Calculated properties

2H-MoS2 [P63/mmc], Fe on Mo's site by r2SCAN+rVV10 -> distance from the Fe atom to its nearest neighbour, S (charge -1) 2.25 Å, displacement of the Fe atom from the lattice site (charge -1) 0.20 Å
clean copper (111) surface, imidazole adsorbed, 0.88 nm² of surface per supercell by transition-state theory on r2SCAN+rVV10 -> Arrhenius activation energy of molecular desorption (250 °C) 0.91 eV, log10 of the prefactor of molecular desorption in s⁻¹ (250 °C) 16.5, log10 of the rate constant of molecular desorption in s⁻¹ (150 °C) 5.6, log10 of the rate constant of molecular desorption in s⁻¹ (250 °C) 7.7, log10 of the rate constant of molecular desorption in s⁻¹ (350 °C) 9.1, log10 of the rate constant of molecular desorption in s⁻¹ (450 °C) 10.1
AlH2(N(CH3)3) adsorbed on Al/Co-terminated CoAl(110) by rev-vdW-DF2 -> shortest bond from adsorbate Al to surface Co 2.23 Å, shortest bond from adsorbate Al to surface Al 2.68 Å, shortest bond from adsorbate H to surface Co 1.55 Å, Al-N bond length within the adsorbate 2.00 Å, C-N bond length within the adsorbate 1.49 Å, longest Al-H bond length within the adsorbate 1.95 Å
ordered Ge<sub>0.25</sub>Si<sub>0.75</sub> [P-4m2], point defect Ti<sub>i</sub>, ordered alloy by DD-RSH-CAM (remark: not converged with the cell's size; a lower state may be missing; a less sure level; may be too deep; less sure for a partly filled d or f shell; this method missed its lab check) -> transition level above valence band (+1/0) 0.89 eV, transition level below conduction band (+1/0) 0.01 eV